| compound | symmetry | case | theory | remark | result |
|---|---|---|---|---|---|
| IrO2 | P42/mnm, no. 136 | Na impurity, rich limits set by the pure elements or spontaneous vacancies, ignoring other compounds | optB86b-vdW on r²SCAN geometries | the same calculation in r2SCAN missed its lab check; this route is in doubt | equilibrium activation energy Q for diffusion via Ir vacancies in the Ir-rich limit, measured from its lowest-energy site 6.89 eV; O-rich equilibrium activation enthalpy of diffusion via V_Ir, with its most stable site as the zero of energy 4.05 eV |
| Ta4N5 | I4/m, no. 87 | Re interstitial defect | r2SCAN meta-GGA | - | net Bader charge of rhenium 1.01 e; local magnetic moment on Re 0 μ_B; defect relaxation volume 6.1 Å³; nearest Re–N separation 2.15 angstrom |
| AlIr | Pm-3m, no. 221 | randomly distributed substitutional Mg on Al sites, 6.1 per 100 lattice sites, or 12% of the Al sites | r²SCAN on PBEsol geometries | - | DOS at EF 0.11 states/(eV atom) |
| GaAs | - | Ga-B pair (Ga_{As}–B_{Ga}), charge -1, spin 1/2, about Cs symmetry, nucleus: Ga with 1 Ga at 2.43 Å and 3 As at 2.48 to 2.50 Å, 2.43 Å from the atom with the most spin | PBEsol on HSE06 geometries | - | spin-up minus spin-down electron count in the atom's Voronoi cell 0.007 electrons |
| amorphous AlOF (a-AlOF) | - | ligand transfer F* + HCOOH → HCOO* + HF, which hands HCOO to a top Al atom (originally bonded to 4 F and 2 O), 1.39 nm² cell | HSE06-D3(BJ)//r²SCAN+rVV10 | r2SCAN+rVV10 missed its lab check on barriers; a higher saddle may lie on the way; one site of one small amorphous model; other bonds change too; the barrier may be largely the molecule's release from another site; the product has a lower form; the starting site has a lower form | highest overall barrier between any state and a later state, with the desorption step counted 3.27 eV |
| rhombohedral GeTe | - | Au interstitial defect | DD-RSH-CAM | a lower state may be missing; spin-orbit coupling matters here, and is left out; less sure for a partly filled d or f shell; this method missed its lab check | (-1/+1) level relative to the valence band maximum 0.35 eV; (-1/+1) level's depth below the conduction band minimum 0.19 eV |
| an N dangling bond (backed by two Si) with O in place of the N near the interface of Si3N4 on the polar faces of GaN | - | 2.5 Å into the amorphous Si3N4 from interface 2, the N face, (000-1), of GaN against Si3N4 | HISS | one site in one model; the glass itself may hold the carrier; its depth differs with its charge; the same calculation in HSE06 missed its lab check | thermodynamic charge transition level ε(+1/0) referenced to the GaN valence band maximum 0.98 eV |
| thermal ALD of Ni2Al3 on Al-terminated Ni2Al3(10-11) from Ni(CH2CHCH2)2, then Al(CH3)3, then H2 | - | doses: 10 Pa for 2 s then 100 Pa for 10 s then 100 Pa for 10 s, with 5 s purges | a mean-field microkinetic model on optB88-vdW//rev-vdW-DF2 (worse than guessing on published processes) | this model missed its lab check; growth from the precursor alone may be false; the precursor already loosens a ligand as it lands; the model has no sink for the precursor's carbon, so any that stays limits growth; no growth of Ni2Al3, with solid C favoured; that may be false, as this functional puts deposition too far uphill | net Al gain per ALD cycle at a substrate temperature of 100 °C 0.00 atoms/nm²; net Ni gain per ALD cycle at a substrate temperature of 100 °C 0.0065 atoms/nm²; net Al gain per ALD cycle at a substrate temperature of 200 °C 0.041 atoms/nm²; net Ni gain per ALD cycle at a substrate temperature of 200 °C 0.054 atoms/nm² |
| H-abstraction step Mo((CH3)3CN)2(N(CH3)2)2* → Mo((CH3)3CN)2(CH3NCH2)(N(CH3)2)* + H* on Mo(321) with a CO precoverage of 5.4 per nm² | - | 1.67 nm² cell | RPBE//rev-vdW-DF2 | the barrier may be far too high, as the path may not begin at the reactant's lowest pose; the clean surface's value is doubtful | ΔΔE_TS (covered − clean, each vs. gas phase) 2.56 eV |
| AlN | - | Zn-Ga pair (Zn_{Al}–Ga_{Al}), charge 0, spin 1/2, about Cs symmetry, nucleus: Al with 4 N at 1.87 to 1.90 Å, 1.9 Å from the atom with the most spin | HSE06 hybrid DFT | the isotropic part lacks core polarization | ²⁷Al Fermi contact coupling A_iso -23.1 MHz; ²⁷Al anisotropic hyperfine constant b (A∥ = a + 2b) 0.86 MHz |
| hydroxylated α-Al2O3(0001) (15.3 bridging OH/nm²) | - | C atom (bonded to 3 H and O; one of 3 alike) of intact adsorbed Al(OMe)3, coverage 0.73 per nm² | HSE06 ΔSCF on r²SCAN+rVV10 geometries | its lab check passed, but had no case like this | binding energy Eb of the carbon 1s level with respect to the vacuum level of the surface without adsorbates (calibrated to one measured line) 291.02 eV |
| β-Si3N4(0001) with 6.0 F per nm² and 6.0 NH per nm² | - | recoil ejection of SiF from the surface, kick along the outward normal to the group SiF as a whole, which has 3 Si-N bonds to the surface and whose Si lies 1.28 Å below the highest atom, 1.50 nm² cell at 0 K, one trajectory after a recoil of 21.86 eV, the departing fragment being the kicked atoms with any ligands that hung on them, less any that have broken away | r²SCAN molecular dynamics | - | E⊥ of the departing fragment at 76.17 fs 0.36 eV; E⊥ of the departing fragment at 119.61 fs 0.24 eV |